Simulation summary

layered hexagonal GaN doped with 4.17 cat% B, held flat, -2% biaxial strain relative to the wurtzite phase's (0001) plane, one Ga46B2N48 SQS cell; PBEsol (remark: not checked against measurements); relative energy (wurtzite film = 0): 598.3 meV per formula unit
the intrinsic stacking fault on (111) in a random fcc Au0.75Pt0.25 alloy, without segregation; RPBE on r2SCAN geometries (remark: the same calculation in r2SCAN missed its lab check); areal fault energy: 73.5 mJ/m²